The chlorine–carbon complex (Cl_{i}–C_{Si}) in Si (charge +1, C1 symmetry, local vibrational mode: the 3rd highest of 3) was studied in PBEsol at r2SCAN's lattice, where its harmonic vibrational frequency (64-site supercell, single k-point) equals 584 1/cm.
gaseous InCl3 (name: indium trichloride) was studied in ωB97X-D3(BJ), where its ω_harm (mode 1 of 6, numbered by increasing wavenumber) equals 92 1/cm, its ω_harm (mode 2 of 6, numbered by increasing wavenumber) equals 92 1/cm, its ω_harm (mode 3 of 6, numbered by increasing wavenumber) equals 104 1/cm, its ω_harm (mode 4 of 6, numbered by increasing wavenumber) equals 366 1/cm, its ω_harm (mode 5 of 6, numbered by increasing wavenumber) equals 414 1/cm and its ω_harm (mode 6 of 6, numbered by increasing wavenumber) equals 414 1/cm.
Within PBEsol, the band of the symmetric N-H stretch of NH2 bonded to Si (2 modes per cell) at the reacting site after the step N-H* + Hf(NEtMe)4 → N-Hf(NEtMe)3* + HNEtMe on β-Si3N4(0001) with NH2 and NH coverages of 6.0 and 6.0 nm⁻² (1.5 nm² cell) (remark: such values missed their lab check in r2SCAN+rVV10; the product may have lower forms) is found to have a harmonic freq. (intensity-weighted avg.) of 3393 1/cm.
The hydrogen–carbon complex (H_{i}–C_{Si}) in 4H-SiC (4H polytype, charge 0, Cs symmetry, local vibrational mode: the highest of 5, mainly a stretch of C-H) was studied in HSE06 at r2SCAN's lattice (remark: rough, as the stretch pulls hard on its neighbours), where its harmonic frequency ω equals 2892 1/cm.
Within r2SCAN+rVV10, the band of the rock of NH2 bonded to N and Ru (mixed with the twist of NH2 bonded to N and Ru; one mode per cell) at the reacting site after the step N2H4 → NHNH2* + H* (N2H4 dissociates at a bond to H) on Ru(0001) (clean) (1.0 nm² cell) (remark: such values missed their lab check in r2SCAN+rVV10; the product may have lower forms) is found to have a harmonic frequency ω of 614 1/cm and a harmonic frequency with H replaced by D of 459 1/cm.
Within r2SCAN, the fluorine–aluminum complex (F_{i}–Al_{Ga}) in gallium nitride (GaN) (charge +1, Cs symmetry, local vibrational mode: the 3rd highest of 7, mainly a stretch of N-F) (remark: may lie within the host's longitudinal optical band) is found to have a harmonic frequency ω of 766 1/cm.
Within rev-vdW-DF2, the band of the Hf-N stretch of N bonded to two C and Hf (mixed with the skeletal bend at N bonded to two C and Hf; the lower in wavenumber of 2 such; one mode per cell) at the reacting site before the step O-H* + O-Hf(C5H5)(NMe2)2* → (O)2Hf(C5H5)(NMe2)* + HNMe2 (earlier: HfCp(NMe2)3 binds at O-H and loses NMe2 as HNMe2) on amorphous SiO2 with 4.1 OH per nm² (1.5 nm² cell) (remark: such values missed their lab check in r2SCAN+rVV10; one small patch, and a learned potential made the glass) is found to have a harmonic frequency ω of 491 1/cm.
The band of the symmetric Ge-H stretch of GeH3 bonded to Si (2 modes per cell) at the reacting site after the step Ge2H6(g) → GeH3* + GeH3* (at the two atoms of one dimer (bare Si and bare Si)) on Si0.25Ge0.75(001)(2×1) with chemisorbed H on all spectator sites (2.5 nm² cell) was studied in PBEsol (remark: the product may have lower forms), where its harmonic freq. (intensity-weighted avg.) equals 2055 1/cm.
The band of the antisymmetric Al-F stretch of F bonded to two Al (mixed with the motion of the slab's own bonds; skeletal bend at Al bonded to three F and three O; the lower in wavenumber of 2 such; 8 modes per cell) on fluorinated α-Al2O3(0001), with 15.3 bridging F per nm² (1.4 nm² cell) was studied in PBEsol (remark: such values missed their lab check in r2SCAN+rVV10; less sure, as it couples to atoms that were held), where its harmonic freq. (intensity-weighted avg.) equals 491 1/cm.
The band of the Si-H stretch of SiH bonded to three Ge (mixed with the Si-H stretch of SiH bonded to two Ge and Si; one mode per cell) on Si0.5Ge0.5(100)-(2×1), with one H on each dimer atom (1.2 nm² cell) was studied in PBEsol (remark: one random arrangement of the alloy), where its harmonic frequency ω equals 2094 1/cm.
The band of the antisymmetric Si-H stretch of SiH2 bonded to Ge and Si (one mode per cell) at the reacting site after the step Si2H6(g) → Si2H5* + H* (at neighbouring atoms of two dimers in one row (bare Ge and bare Ge)) on clean Ge(001)-(2×1) surface (2.6 nm² cell) was studied in PBEsol (remark: the product may have lower forms), where its harmonic frequency ω equals 2140 1/cm.
The hydrogen–chlorine complex (H_{i}–Cl_{S}) in molybdenite (MoS2) [P6_3/mmc] (2H polytype, at the measured lattice, charge 0, Cs symmetry, local vibrational mode: the 2nd highest of 5, a bend or wag of H across its bonds to Mo and Cl) was studied in HSE06, where its harmonic frequency ω equals 755 1/cm.